Computed values

hydroxylated (-111) face of monoclinic-phase ZrO₂ bearing 4.5 bridging OH groups per square nanometer, surface O atom (bonded to Zr, and to Hf of the adsorbate; 0.4 Å above the adsorbate-free surface's top heavy atom) beside the adsorbed product of the step O-H* + O-Hf(C5H5)(NMe2)2* → (O)2Hf(C5H5)(NMe2)* + HNMe2 (earlier: HfCp(NMe2)3 binds at O-H and loses NMe2 as HNMe2), adsorbate coverage of 0.75 per nm² by r²SCAN on r²SCAN+rVV10 geometries (remark: the product may have lower forms) -> Bader atomic charge q(O) in the electronic ground state -1.23 e, Bader charge of O with the core hole (hole charge included) -0.75 e
α-quartz SiO₂, tin incorporated on the silicon sublattice paired with interstitial oxygen, q = -2 by DFT-r2SCAN -> net atomic charge from Bader analysis for one O atom 3.7 Å from the center of the defect -1.60 e, net atomic charge from Bader analysis for one Si atom 4.2 Å from the center of the defect 3.21 e, net atomic charge from Bader analysis for one O atom 4.6 Å from the center of the defect -1.61 e